Calculated properties

With HSE, we obtain for Pd2AlSn3 (space group Pn-3m) a θ_D^el of 227.9 K. Calculations on ZnPb3STe3 (space group Amm2, orthorhombic) with r²SCAN yield a volume of 32.5 A^3/atom. With r²SCAN, we obtain for Ru2NbTa5 (space group I4/mmm, tetragonal) a volume of 16.8 A^3/atom. With r2SCAN+rVV10, we obtain for HfWS4 (space group P-6m2, hexagonal) (remark: doubtful: it includes the strain energy of another functional's geometry) a heat of formation of -1.22 eV per atom. Calculations on Ge2N2O (space group Cmc21, orthorhombic) (ε = +2% along [010], all other strain components zero) with DFT-LDA yield an E(ε) − E(0) of 2.399 meV/atom and a stress along the uniaxial loading direction (positive for tension) of 3.249 GPa. With SevenNet-l3i5 (machine-learned potential), we obtain for MgSnTe2 (space group P3m1) (remark: without LO-TO splitting) a maximum zone-center phonon frequency (no LO-TO splitting) of 227 cm^-1. With GGA-PBEsol, we obtain for low cristobalite (silica) a unit cell dimension a of 5.047 Å, a unit-cell parameter c of 7.037 Å, a mass per unit volume of 2.226 g/cm3, a mean nearest-neighbour (NN) spacing of 1.620 Å and a shortest distance between silicon and a neighbouring atom of 1.620 Å. Experimentally, it has a = 4.97, c = 6.93 Å (low cristobalite) and a density of 2.26 g/cm³ (cristobalite, X-ray density, phase in fly ash sintered at 1200 C, X-ray diffraction). Calculations on Ge5Si3 (space group R3m, rhombohedral) (ε = +2.4% along [11-20], all other strain components zero) with Tersoff (force field) (remark: without LO-TO splitting) yield a maximum zone-center phonon frequency (no LO-TO splitting) of 428 cm^-1.